the reaction Ni(tmeda)Cl2* + H* → Ni(tmeda)Cl* + HCl* on Ni/Si-terminated NiSi(111) precovered with 2.6 H per nm² (1.54 nm² cell, tmeda: tetramethylethylenediamine) was studied in rev-vdW-DF2, where its Ni-Cl distance in the transition state (breaking bond) equals 2.86 Å, its Cl-H distance in the transition state (forming bond) equals 1.49 Å, its magnitude of the transition state's imaginary frequency (rigid slab) equals 206 cm-1, its net Bader charge on the adsorbate in the transition state equals -0.18 e and its zero-point correction to the forward barrier equals -0.11 eV.